Calculated properties

## sapphire (aluminum(III) oxide), (C_Al–Ca_Al) defect complex
PBE0 results
remark: C_Al–Ca_Al(-4) has rearranged away from the named sites; the host may rearrange around C_Al–Ca_Al(-4); C_Al–Ca_Al(-4) may not be converged; C_Al–Ca_Al(-6) can rearrange into a lower defect; C_Al–Ca_Al(-6) has rearranged away from the named sites; the host may rearrange around C_Al–Ca_Al(-6); C_Al–Ca_Al(-6) may not be converged
(4-/6-) thermodynamic transition level above the valence band edge: 7.68 eV

## C7H6Cl2N4 (space group P21/c), V_N, 4e (0.23, 0.74, 0.64)
r²SCAN+rVV10 with HSE06 band edges results
(1+/0) thermodynamic transition level above the valence band edge: 0.39 eV
(1+/0) thermodynamic transition level below the conduction band edge: 3.26 eV
(0/1-) thermodynamic transition level above the valence band edge: 3.09 eV
(0/1-) thermodynamic transition level below the conduction band edge: 0.55 eV

## α-quartz SiO2 (space group P3221), C on Si's site next to Zr on Si's site
r²SCAN results
remark: C_Si–Zr_Si(-2) has rearranged away from the named sites; the host may rearrange around C_Si–Zr_Si(-2)
(1-/2-) thermodynamic transition level above the valence band edge: 5.73 eV

## Zn2SeS (space group P-4m2), Se_i
HSE06 results
(2+/1+) thermodynamic transition level above the valence band edge: 0.32 eV
(2+/1+) thermodynamic transition level below the conduction band edge: 2.44 eV
(1+/0) thermodynamic transition level above the valence band edge: 0.56 eV
(1+/0) thermodynamic transition level below the conduction band edge: 2.20 eV